DFT results

## cubic Fr3Bi (Fm-3m, cubic), Te replacing Bi (Te_Bi), 1 out of 8
SOGGA11 results
remark: doubtful: it includes the strain energy of another functional's geometry
substitution energy E_sub: -1.03 eV

## hexagonal LaAu5 (P6/mmm, hexagonal), Sc replacing La (Sc_La), 1 out of 6
DFT-r2SCAN results
substitution energy E_sub: 1.32 eV